Simulation summary

Crystal; Space group; Case; Theory; Remark; Result
orthorhombic TiZrHfN3; #44; neutral V(N) (site 3 of 3), 30-atom supercell, elemental reference states; PET-MAD-S 1.6 (machine-learned potential); -; defect formation energy 3.11 eV
B4N3As; P3m1; C substituting for N (site 2 of 3), 16.7% C; r²SCAN; -; density of states within about 0.4 eV of the Fermi level 0.059 states/eV per atom
H2FeO2; -; Ga(Fe) in a sheet, sublattice concentration 1/7; GGA-PBEsol; doubtful: the moment doesn't fit the electron count, so bands are partly filled on this k-mesh; "net spin moment of the cell 23.22 μB; largest spin moment on one atom 3.475 μB"
monoclinic Ta2PdS3Se3; #8; 2D form, 2-layer; PBE+D3(BJ); -; cleavage energy 0.55 J/m2
monoclinic Zn2SSe; #8; -; GGA-PBEsol; -; calculated band gap 1.61 eV
trigonal ZnMgTe2; #156; (11-20) surface, d_slab = 8.9 Å; PW91; -; electron affinity 3.48 eV
trigonal SnSi3Ge4; #156; neutral Sn(i), cell size N_atoms = 32; DFT-LDA; -; largest shift of a host atom 1.852 Å
BiAs2Sb3Se4Te5; -; 2D form; MACE-MPA-0 (machine-learned potential); -; energy of mixing from Bi3Sb3Se4Te5 and As3Sb3Se4Te5 as such sheets 7.993 meV/atom